Calculated properties

a HfS$_2$ monolayer on a polar CuInP$_2$Se$_6$ monolayer (√3×√3 on 1×1 cells, rotated by 30°, the polar layer strained to fit, the polar layer's dipole towards HfS2, which lies on its side with the Cu) was studied in r²SCAN+rVV10 (remark: not checked against measurements), where its valence band edge with respect to the vacuum above, at Γ of the supercell's folded zone equals -5.544 eV, its fraction of the VBM probability density in layer 1 from the bottom equals 100 %, its fraction of the VBM probability density in layer 2 from the bottom equals 0.00 %, its CBM vs. the upper vacuum level, at the folded-zone M point of the supercell equals -5.118 eV, its fraction of the CBM state localized on layer 1 from the bottom equals 1 % and its fraction of the CBM state localized on layer 2 from the bottom equals 99 %.

Within rev-vdW-DF2, monolayer boron phosphide on a polar monolayer of CuInP2Se6 (2×2 on 1×1 cells, the polar layer strained to fit, the polar layer's dipole away from boron phosphide, which lies on its side without the Cu) (remark: not checked against measurements) is found to have an absolute VBM position (referenced to the vacuum above) of -5.324 eV and a CBM vs. vacuum (top surface) of -4.848 eV.

Within r²SCAN+rVV10, a bilayer of GaSe-type GaInS2 (S-Ga-In-S from the bottom) in AbbA BccB stacking (sites lettered from the bottom, anions in capitals) (remark: not checked against measurements) is found to have a valence band edge E$_v$ relative to the upper vacuum level (at fractional position 0.21 along the line from Γ to K) of -6.666 eV, a fraction of the VBM probability density in layer 1 from the bottom of 24 %, a fraction of the VBM probability density in layer 2 from the bottom of 76 %, a zone-center conduction-band minimum (CBM) measured from the upper-surface vacuum level of -4.799 eV, a fraction of the CBM state localized on layer 1 from the bottom of 85 % and a fraction of the CBM state localized on layer 2 from the bottom of 15 %.

a bilayer of GaSe-type In2SSe (S-In-In-Se from the bottom) on GaSe-type In2SSe (Se-In-In-S from the bottom) in AbbA BccB stacking (sites lettered from the bottom, anions in capitals) was studied in optB86b-vdW (remark: not checked against measurements), where its absolute VBM position (referenced to the vacuum above) equals -5.928 eV and its CBM vs. vacuum (top surface) equals -4.721 eV.

a bilayer of GaSe-type GaInSe2 (Se-Ga-In-Se from the bottom) on ZrSe2 in AbC AbbA stacking (sites lettered from the bottom, anions in capitals, strained to a common lattice) was studied in HSE06 on r²SCAN+rVV10 geometries (remark: not checked against measurements), where its valence band edge E$_v$ relative to the upper vacuum level (at fractional position 0.14 along the line from Γ to K) equals -6.455 eV, its fraction of the VBM probability density in layer 1 from the bottom equals 21 %, its fraction of the VBM probability density in layer 2 from the bottom equals 79 %, its energy of the conduction band bottom at M with the top-side vacuum level set to zero equals -5.256 eV, its fraction of the CBM state localized on layer 1 from the bottom equals 99 % and its fraction of the CBM state localized on layer 2 from the bottom equals 1 %.

Within GGA-PBEsol, a monolayer of SiS isostructural with SnS (relaxed from a polar start) (remark: not checked against measurements; another form is lower than the polar one) is found to have an absolute VBM position (referenced to the vacuum above) of -5.310 eV and a CBM vs. vacuum (top surface) of -4.138 eV.

Within rev-vdW-DF2 with spin-orbit coupling, ZnCl$_2$ (CdI$_2$ type) on PtS$_2$ as a parallel bilayer in the eclipsed AbC AbC stacking (sites lettered from the bottom, anions in capitals, strained to a common lattice) (remark: not checked against measurements) is found to have a valence band edge E$_v$ relative to the upper vacuum level (at fractional position 0.33 along the line from Γ to K) of -6.231 eV, a fraction of the VBM probability density in layer 1 from the bottom of 96 %, a fraction of the VBM probability density in layer 2 from the bottom of 4 %, a CB minimum w.r.t. the vacuum above the top surface (k at 0.46 of Γ→M) of -4.577 eV, a fraction of the CBM state localized on layer 1 from the bottom of 98 % and a fraction of the CBM state localized on layer 2 from the bottom of 2 %.

AbC AcB-stacked SnSSe on SnSe$_2$, with SnSSe ordered S-Sn-Se from the bottom (sites lettered from the bottom, anions in capitals, strained to a common lattice) was studied in r²SCAN+rVV10 (remark: not checked against measurements), where its top of the valence band at 0.24 of the distance from Γ to M referred to the vacuum level above equals -5.981 eV, its fraction of the VBM probability density in layer 1 from the bottom equals 100 %, its fraction of the VBM probability density in layer 2 from the bottom equals 0.00 %, its energy of the conduction band bottom at M with the top-side vacuum level set to zero equals -5.167 eV, its fraction of the CBM state localized on layer 1 from the bottom equals 10 % and its fraction of the CBM state localized on layer 2 from the bottom equals 90 %.

Within optB86b-vdW, a bilayer of HfSSe (S-Hf-Se from the bottom) in AbC BaC stacking (sites lettered from the bottom, anions in capitals) (remark: not checked against measurements) is found to have an absolute VBM position (referenced to the vacuum above) of -5.859 eV and a CBM vs. vacuum (top surface) of -5.221 eV.

Within r²SCAN+rVV10, monolayer MgCl$_2$ on monolayer PtSe$_2$ (parallel, AbC AbC stacking) (sites lettered from the bottom, anions in capitals, strained to a common lattice) (remark: not checked against measurements) is found to have a valence band edge E$_v$ relative to the upper vacuum level (at fractional position 0.10 along the line from Γ to K) of -5.705 eV, a fraction of the VBM probability density in layer 1 from the bottom of 100 %, a fraction of the VBM probability density in layer 2 from the bottom of 0.00 %, a CB minimum w.r.t. the vacuum above the top surface (k at 0.44 of Γ→M) of -4.152 eV, a fraction of the CBM state localized on layer 1 from the bottom of 99 % and a fraction of the CBM state localized on layer 2 from the bottom of 1 %.

bilayer MgCl$_2$ (parallel, AbC BcA stacking) (sites lettered from the bottom, anions in capitals) was studied in rev-vdW-DF2 (remark: not checked against measurements), where its absolute VBM position (referenced to the vacuum above) equals -8.321 eV and its CBM vs. vacuum (top surface) equals -2.556 eV.

AcBbA BcCaB-stacked bilayer In$_2$S$_3$ (α-In$_2$Se$_3$ structure) with the tetrahedral sides facing each other (under a vertical pressure of 8 GPa, sites lettered from the bottom, anions in capitals) was studied in HSE06 on r²SCAN+rVV10 geometries (remark: not checked against measurements; a layer's own planes slip at some shifts, so it may keep its form only by symmetry), where its top of the valence band at 0.33 of the distance from Γ to M referred to the vacuum level above equals -7.768 eV, its fraction of the VBM probability density in layer 1 from the bottom equals 100 %, its fraction of the VBM probability density in layer 2 from the bottom equals 0.00 %, its zone-center conduction-band minimum (CBM) measured from the upper-surface vacuum level equals -5.884 eV, its fraction of the CBM state localized on layer 1 from the bottom equals 42 % and its fraction of the CBM state localized on layer 2 from the bottom equals 58 %.

monolayer PtSe2 on a polar monolayer of CuGaP2Se6 (√3×√3 on 1×1 cells, rotated by 30°, the polar layer strained to fit, the polar layer's dipole towards PtSe2, which lies on its side with the Cu) was studied in r²SCAN+rVV10 (remark: not checked against measurements), where its valence band edge with respect to the vacuum above, at Γ of the supercell's folded zone equals -5.887 eV, its fraction of the VBM probability density in layer 1 from the bottom equals 86 %, its fraction of the VBM probability density in layer 2 from the bottom equals 14 %, its conduction-band minimum (CBM) at Γ in the folded zone, measured from the upper vacuum level equals -4.548 eV, its fraction of the CBM state localized on layer 1 from the bottom equals 88 % and its fraction of the CBM state localized on layer 2 from the bottom equals 12 %.

an α-In2Se3-type monolayer of In2SSe2 (S-In-Se-In-Se from the bottom) (the polar form is the one with its fourfold metal below, in the reversed form with its fourfold metal above, on the polar form's lattice) was studied in PBEsol with spin-orbit coupling (remark: not checked against measurements), where its E$_v$(Γ) vs. top-surface vacuum level equals -5.125 eV and its zone-center conduction-band minimum (CBM) measured from the upper-surface vacuum level equals -4.202 eV.

an AlGaSeTe$_2$ monolayer of the α-In$_2$Se$_3$ structure type, stacked Te-Al-Se-Ga-Te upward from the bottom (the polar form is the one with its fourfold metal below, in the reversed form with its fourfold metal above, on the polar form's lattice) was studied in PBEsol with spin-orbit coupling (remark: not checked against measurements; the polar form is unstable), where its E$_v$(Γ) vs. top-surface vacuum level equals -4.041 eV and its energy of the conduction band bottom at M with the top-side vacuum level set to zero equals -3.579 eV.

a parallel bilayer of MgBr2 in AbC BcA stacking (sites lettered from the bottom, anions in capitals) was studied in DFT-LDA (remark: not checked against measurements), where its absolute VBM position (referenced to the vacuum above) equals -7.416 eV and its CBM vs. vacuum (top surface) equals -2.828 eV.

a bilayer of HfSSe (S-Hf-Se from the bottom) on HfSe2 in AbC AbC stacking (sites lettered from the bottom, anions in capitals, strained to a common lattice) was studied in DFT-LDA (remark: not checked against measurements; rough, as the gap is nearly or fully closed), where its absolute VBM position (referenced to the vacuum above) equals -5.516 eV and its CBM vs. vacuum (top surface) equals -5.376 eV.

a parallel bilayer of GaS in AbbA BccB stacking (at -2% biaxial strain, sites lettered from the bottom, anions in capitals) was studied in DFT-LDA (remark: not checked against measurements), where its absolute VBM position (referenced to the vacuum above) equals -6.221 eV and its CBM vs. vacuum (top surface) equals -4.057 eV.

Within rev-vdW-DF2 with spin-orbit coupling, a 6-layer stack of MoS2 in AbA CaC AbA BcB AbA BcB stacking (sites lettered from the bottom, anions in capitals) (remark: not checked against measurements) is found to have an E$_v$(Γ) vs. top-surface vacuum level of -5.551 eV, a fraction of the VBM probability density in layer 1 from the bottom of 1 %, a fraction of the VBM probability density in layer 2 from the bottom of 6 %, a fraction of the VBM probability density in layer 3 from the bottom of 23 %, a fraction of the VBM probability density in layer 4 from the bottom of 40 % and a fraction of the VBM probability density in layer 5 from the bottom of 24 %.

Within DFT-LDA, a 6-layer stack of WS2 in AbA BcB AbA CaC AbA BcB stacking (sites lettered from the bottom, anions in capitals) (remark: not checked against measurements) is found to have an absolute VBM position (referenced to the vacuum above) of -5.332 eV and a CBM vs. vacuum (top surface) of -4.418 eV.

Within r²SCAN, a CuInP2S6-type monolayer of AgBiP2S6 (relaxed from a polar start, dipole pointing up) (remark: not checked against measurements; it has no polar well) is found to have an absolute VBM position (referenced to the vacuum above) of -6.317 eV and a CBM vs. vacuum (top surface) of -4.080 eV.

an AbC BcA-stacked parallel bilayer of ZnI$_2$ with the CdI$_2$ layer structure (sites lettered from the bottom, anions in capitals) was studied in optB86b-vdW (remark: not checked against measurements), where its absolute VBM position (referenced to the vacuum above) equals -6.128 eV and its CBM vs. vacuum (top surface) equals -4.408 eV.

Within HSE06 on r²SCAN+rVV10 geometries, an AbC BcA-stacked parallel bilayer of ZnCl$_2$ with the CdI$_2$ layer structure (sites lettered from the bottom, anions in capitals) (remark: not checked against measurements) is found to have a top of the valence band at 0.22 of the distance from Γ to M referred to the vacuum level above of -8.751 eV, a fraction of the VBM probability density in layer 1 from the bottom of 50 %, a fraction of the VBM probability density in layer 2 from the bottom of 50 %, a zone-center conduction-band minimum (CBM) measured from the upper-surface vacuum level of -2.719 eV, a fraction of the CBM state localized on layer 1 from the bottom of 50 % and a fraction of the CBM state localized on layer 2 from the bottom of 50 %.

a bilayer of α-In2Se3-type In2Te3 (fourfold side down) on α-In2Se3-type In2Te3 (fourfold side up) in AcBbA BaAcB stacking (sites lettered from the bottom, anions in capitals) was studied in r²SCAN+rVV10 (remark: not checked against measurements), where its top of the valence band at 0.29 of the distance from Γ to M referred to the vacuum level above equals -5.791 eV, its fraction of the VBM probability density in layer 1 from the bottom equals 50 %, its fraction of the VBM probability density in layer 2 from the bottom equals 50 %, its zone-center conduction-band minimum (CBM) measured from the upper-surface vacuum level equals -4.985 eV, its fraction of the CBM state localized on layer 1 from the bottom equals 50 % and its fraction of the CBM state localized on layer 2 from the bottom equals 50 %.

a 5-layer stack of H-MoTe2 in AbA BcB CaC BcB AbA stacking (sites lettered from the bottom, anions in capitals) was studied in rev-vdW-DF2 (remark: not checked against measurements), where its absolute VBM position (referenced to the vacuum above) equals -4.910 eV and its CBM vs. vacuum (top surface) equals -4.099 eV.

Within rev-vdW-DF2 with spin-orbit coupling, monolayer PtSSe on monolayer GaS, Se-Pt-S from the bottom, in AbbA BaC stacking (sites lettered from the bottom, anions in capitals, strained to a common lattice) (remark: not checked against measurements) is found to have a top of the valence band at 0.27 of the distance from Γ to M referred to the vacuum level above of -6.418 eV, a fraction of the VBM probability density in layer 1 from the bottom of 3 %, a fraction of the VBM probability density in layer 2 from the bottom of 97 %, a conduction band edge E$_c$ at 0.79 of the Γ–K distance from the zone center, relative to the vacuum level on the upper side of -5.074 eV, a fraction of the CBM state localized on layer 1 from the bottom of 2 % and a fraction of the CBM state localized on layer 2 from the bottom of 98 %.

Within DFT-LDA, a parallel bilayer of H-WTe2 on GaS in AbbA CaC stacking (sites lettered from the bottom, anions in capitals, strained to a common lattice) (remark: not checked against measurements) is found to have an absolute VBM position (referenced to the vacuum above) of -5.019 eV and a CBM vs. vacuum (top surface) of -3.959 eV.

Within HSE06 on r²SCAN+rVV10 geometries, AbA BcB-stacked Janus bilayer MoSSe (S-Mo-Se/Se-Mo-S) (under a vertical pressure of 4 GPa, sites lettered from the bottom, anions in capitals) (remark: not checked against measurements) is found to have an E$_v$(Γ) vs. top-surface vacuum level of -6.118 eV, a fraction of the VBM probability density in layer 1 from the bottom of 44 %, a fraction of the VBM probability density in layer 2 from the bottom of 56 %, a conduction band minimum at K relative to the top vacuum level of -4.530 eV, a fraction of the CBM state localized on layer 1 from the bottom of 100 % and a fraction of the CBM state localized on layer 2 from the bottom of 0.00 %.

Within r²SCAN+rVV10, NbOI$_2$-type monolayer NbOI$_2$ (at -2% strain along the halogen-bridged axis with the other axis held, relaxed from a polar start) (remark: not checked against measurements) is found to have a valence band maximum relative to the vacuum above (at X) of -5.566 eV and a conduction band minimum at Y relative to the top vacuum level of -4.396 eV.

Within optB86b-vdW, a parallel bilayer of boron phosphide in Ab Bc stacking (sites lettered from the bottom, anions in capitals) (remark: not checked against measurements) is found to have an absolute VBM position (referenced to the vacuum above) of -5.184 eV and a CBM vs. vacuum (top surface) of -4.398 eV.

Within optB86b-vdW, a GaSe-type Ga$_2$SeTe homobilayer with Te-terminated inner faces and Se-terminated outer faces in AbbA BccB stacking, Ga pairs in the middle of each layer (sites lettered from the bottom, anions in capitals) (remark: not checked against measurements) is found to have an absolute VBM position (referenced to the vacuum above) of -5.561 eV and a CBM vs. vacuum (top surface) of -4.541 eV.

Within rev-vdW-DF2, an antiparallel bilayer of GaSe-type AlSe on GaSe in AbbA BaaB stacking (sites lettered from the bottom, anions in capitals, strained to a common lattice) (remark: not checked against measurements) is found to have an absolute VBM position (referenced to the vacuum above) of -5.719 eV and a CBM vs. vacuum (top surface) of -4.075 eV.